Calculated properties

| crystal | symmetry | theory | result |
|---|---|---|---|
| InAlPAs | P3m1 | PBE | unit cell dimension a 4.108 Å; cell length c 6.804 Å |
| Ni2SiGe | Pmc21 | PET-OMat-S (machine-learned potential) | V/N 12.9 Å³ per atom |